Formula & Space group & System & Functional & D(E) averaged from about 0.2 eV below to about 0.2 eV above EF [states/eV per atom] \\
\hline
MgLaIrGe₂(100) & I4̄m2, tetragonal & 8.3 Å thick film & BEEF-vdW & 0.646 \\